NbSbO4 in Cm was studied in r²SCAN, where its average QTAIM charge of Nb equals 2.84 e, its average QTAIM charge of Sb equals 2.02 e and its average QTAIM charge of O equals -1.21 e.
Within r²SCAN, Fr2RbYbF6 in Fm-3m is found to have an energy separation to the next valence band of the same spin of 0.00 eV and an energy separation between the spin-up and spin-down valence-band maxima of 0.97 eV.
Within r²SCAN, LaIrCuAl5 in Imm2 is found to have an interband contribution to ε_2 at 0.5 eV of 53, an interband contribution to ε_2 at 0.75 eV of 42, an interband contribution to ε_2 at 1 eV of 38, an interband contribution to ε_2 at 1.25 eV of 25, an interband contribution to ε_2 at 1.5 eV of 25 and an interband contribution to ε_2 at 2 eV of 24.
Sc4Rh3Pd in P4/mmm was studied in r²SCAN, where its ρλ along the worst axis equals 20.5 ×10⁻¹⁶ Ω m².